At the r2SCAN meta-GGA level, a 2D form of 4H(b)-tantalum(IV) selenide (N = 3 layers) shows an E_vac − E_F of 4.8 eV. At the DFT (PBEsol) level, a NiCoFe2B2(110) slab (space group Fmm2, orthorhombic) (film thickness 7.1 Å) shows an E_vac − E_F of 4.6 eV. At the r2SCAN meta-GGA level, a wolfram(110) slab (film thickness 4.5 Å) shows an E_vac − E_F of 4.6 eV. Experiment gives it a work function of 5.25 eV ((110) face, clean surface). At the DFT (PBEsol) level, a Ni2SrGe2(100) slab (space group I4/mmm, tetragonal) (film thickness 8.4 Å) shows an E_vac − E_F of 4.0 eV. At the PBE+D3(BJ) level, a 2D form of niobium(IV) sulfide (space group R-3m, rhombohedral) (N = 2 layers) shows an E_vac − E_F of 5.3 eV. At the DFT (PBEsol) level, a PdPtGeSi(010) slab (space group P21/m, monoclinic) (film thickness 7.2 Å) shows an E_vac − E_F of 4.7 eV. According to DFT (PBEsol), a Ta2HfSi6(001) slab (space group C222, orthorhombic) (film thickness 13.3 Å) has an E_vac − E_F of 4.3 eV. At the DFT (PBEsol) level, a rock-salt hafnium(III) nitride(001) slab (space group Fm-3m, cubic) (film thickness 11.3 Å) shows an E_vac − E_F of 2.4 eV. Experiment gives HfN (Fm-3m) a work function of 3.7 eV. According to DFT (PBE), a bcc indium metal(001) slab (film thickness 13.3 Å) has an E_vac − E_F of 3.8 eV. In the lab, In (tetragonal, In type, I4/mmm) shows a work function of 4.08 eV. At the rSCAN level, a FeSi-type RuGe(001) slab (film thickness 7.3 Å) shows an E_vac − E_F of 4.7 eV. At the r2SCAN meta-GGA level, a 2D form of CdGeSe3 (space group R3m, rhombohedral) (N = 3 layers) (remark: doubtful) shows an E_vac − E_F of 6.6 eV. At the PBE+D3(BJ) level, a 2D form of ordered Zr0.5Ti0.5Se2 (space group P2/m, monoclinic) (N = 2 layers) shows an E_vac − E_F of 5.3 eV. At the DFT (PBE) level, a delafossite copper indium oxide(10-10) slab (space group R-3m, rhombohedral) (film thickness 3.9 Å) shows an E_vac − E_F of 5.6 eV. According to PBEsol+D3(BJ), the (110) facet of beta-brass (ZnCu) (space group Pm-3m, cubic) (film thickness 18.8 Å) has an E_vac − E_F of 4.7 eV. According to r2SCAN meta-GGA, the point defect Te(Ga) (q = 0) in a sheet of gallium monotelluride (36 atoms/cell) (remark: doubtful) has an E_vac − E_F of 4.8 eV. According to DFT (PBE), a GaAgNiMn(110) slab (space group P4mm, tetragonal) (film thickness 8.1 Å) has an E_vac − E_F of 4.4 eV. According to DFT-LDA, the (111) surface of Zr3Al (space group Pm-3m) (7.5 Å film) has an E_vac − E_F of 4.3 eV. At the SCAN level, a PtFeSi2(001) slab (space group P21, monoclinic) (film thickness 14.1 Å) (remark: doubtful) shows an E_vac − E_F of 5.1 eV. According to DFT (PBEsol), a Ru2VTa(110) slab (space group P4/mmm, tetragonal) (film thickness 4.1 Å) has an E_vac − E_F of 4.6 eV. At the DFT (PBE) level, an ordered NbW0.5Mo0.5(010) slab (space group Cmmm, orthorhombic) (film thickness 6.8 Å) shows an E_vac − E_F of 4.6 eV. According to vdW-DF-cx, an orthorhombic platinum monosilicide(001) slab (space group Pnma, orthorhombic) (film thickness 11.9 Å) has an E_vac − E_F of 4.7 eV. Experiment gives PtSi (Pnma) a work function of 5.4 eV (300 K). At the DFT-LDA level, a 2D form of 1T-titanium(IV) selenide (space group P-3m1, trigonal) (1-layer slab) shows an E_vac − E_F of 5.6 eV. At the HSE06 hybrid DFT level, Bi substituting for Se in a sheet of SiSSe (1 in 12) (remark: doubtful) shows an E_vac − E_F of 5.3 eV. At the DFT (PBEsol) level, an In2Pt(111) slab (space group Fm-3m, cubic) (film thickness 11.2 Å) shows an E_vac − E_F of 3.9 eV.